DFT results

GAM predicts that CaTi2O4-type MgAl₂O₄ has an energy relative to the Fd-3m structure of 137.6 meV/atom.

DFT (PBEsol) gives inverse spinel Mg₂SnO₄ (Imma) an energy relative to the Fd-3m structure of -29.23 meV/atom.

SCAN+rVV10 predicts that inverse spinel Mg₂TiO₄ (Imma) has an energy relative to the Fd-3m structure of 20.43 meV/atom.

HSE06 hybrid DFT gives trigonal Ti₂C (R3̄m) (remark: doubtful: it includes the strain energy of another functional's geometry) an energy relative to the Fd-3m structure of 22.46 meV/atom.

HSE06 hybrid DFT predicts that orthorhombic Cu-In compound Cu₂In (Cmcm) (remark: doubtful: it includes the strain energy of another functional's geometry) has an energy relative to the Fd-3m structure of 11.84 meV/atom.